DFT results

Q: What does PBEsol+SOC give for L12 Fe3Ga (space group Pm-3m) (spins up-up-down)?
A: The net magnetization is 0.45 μB per atom.

Task: estimate the SevenNet-0 (machine-learned potential) result for KTlBr₂ (space group R3̄m, no. 166) (remark: without LO-TO splitting).
Answer: highest Γ-point phonon frequency 99 cm-1

Task: estimate the r2SCAN+D3(BJ) result for C₄H₈I₄Sn (space group P4̄2₁c, no. 114) (remark: without LO-TO splitting).
Answer: highest Γ-point phonon frequency 3169 cm-1

Task: estimate the HSE06 result for Ti₃Mo₄ (space group I4/mmm, no. 139) (+0.8% biaxial strain in the (001) plane).
Answer: volume per atom 16.0 Å^3/atom